First-principles data

r²SCAN+rVV10 run on S3SeSn4 [Pm] finished: hole effective mass along b = 0.28 m_0, m*h,a = 0.64 m_0, m*h,∥c = 29 m_0
r²SCAN+rVV10 run on C17H18O4S [P21] finished: m*h,a = 11 m_0, hole effective mass along b = 11 m_0
r²SCAN+rVV10 run on Mg(SH)Cl [P63mc] finished: ab-plane hole mass = 1.5 m_0, m*h,∥c = 40 m_0
r2SCAN meta-GGA run on SrAg6O4 [Pnna] finished: m*h,a = 3.0 m_0, hole effective mass along b = 4.1 m_0, m*h,∥c = 4.5 m_0